PBEsol run on osbornite (titanium(III) nitride) finished: elastic modulus C44 = 165.5 GPa, Poisson's ratio (Voigt–Reuss–Hill average) = 0.230, longitudinal sound velocity v_l (polycrystalline) = 10.09 km/s, polycrystalline shear wave velocity = 5.979 km/s, Debye temperature from elastic constants = 935.2 K [experiment: C44 163 GPa (cubic), Poisson's ratio 0.23 (298 K), longitudinal speed of sound 9.4 km/s (Brillouin scattering), transverse speed of sound 5.72 km/s (Brillouin scattering), Debye temperature 636 K (rock-salt (B1))]